carbon on the oxygen site with added hydrogen near the interface of a-SiO2 on a-InGaZnO4, 4.0 Å from interface 1 on the amorphous InGaZnO4 side by DFT (r2SCAN) (remark: one site in one model; one charge is only metastable; the glass itself may hold the carrier; the passivant doesn't stay bonded at the defect; includes a wider rearrangement of the stack; an unsure charge correction; its depth differs with its charge; the same calculation in HSE06 missed its lab check) -> (+7/+5) charge transition level above the VBM of amorphous InGaZnO4 1.54 eV, (+6/+5) charge transition level above the VBM of amorphous InGaZnO4 -0.08 eV